crystal  case  functional  remark  lowest principal static dielectric constant  middle eigenvalue of the static dielectric tensor  largest eigenvalue of the static dielectric tensor
(Gd, F) co-doped rutile TiO2 with 1 Gd replacing Ti and 1 F replacing O in 16 formula units  lowest-energy configuration found, relaxed at zero stress, space group Cm, ideal rutile axes a ≤ b, single domain, clamped, 0 K  GGA-PBEsol  the same calculation in r2SCAN+rVV10 missed its lab check; the rutile cell can't hold a distortion that may lower it; the cell is polar, so this may be a frozen ferroelectric's response; undoped rutile TiO2 comes out much too soft  51.3  230  260